Calculated properties

Formula  Symmetry  System  Functional  Remark  Result
cubic ZrC  Fm-3m  indium impurity atoms dissolved, rich limits from the elemental reference phases or the onset of spontaneous vacancy formation, neglecting secondary compound phases  r²SCAN  this method missed its lab check; this route is in doubt  Q (V_Zr mechanism, equilibrium, Zr-rich, from the most stable site) 10.31 eV; equilibrium Ea for Zr-vacancy-assisted diffusion from the ground-state site, C-rich 8.79 eV
hexagonal ZrB2  P6/mmm  tin impurity atoms dissolved, rich limits from the elemental reference phases or the onset of spontaneous vacancy formation, neglecting secondary compound phases  optB86b-vdW on r²SCAN geometries  the same calculation in r2SCAN missed its lab check; may not be converged with the cell's size; this route is in doubt  Q (V_Zr mechanism, equilibrium, Zr-rich, from the most stable site) 11.26 eV; equilibrium Ea for Zr-vacancy-assisted diffusion from the ground-state site, B-rich 6.82 eV